Within r²SCAN, ScIrZn4 (F-43m) is found to have a gap slope with pressure of 4.5 meV/GPa, a computed gap slope with log volume of -0.67 eV, a computed least direct gap slope with log volume of -0.67 eV and a hydrostatic bulk modulus of 148 GPa.

Within r2SCAN+rVV10, Ba2N2Te (C2/m) is found to have an electron effective mass of 0.54 electron masses.